Calculated properties

When the (100) facet of cubic NbC is calculated with r2SCAN, the adsorption energy of whole H2 in r2SCAN is -0.10 eV.